1. tetragonal MoSn2 (I4/mcm): LDA volume 20 Å³/atom
2. monoclinic Fr2Na3BrCl4 (Cm): r2SCAN volume 32 Å³/atom
3. orthorhombic W2AlNi (Pmm2): optB88-vdW volume 15 Å³/atom
4. BeSiP2 (Pna21): HISS volume 16 Å³/atom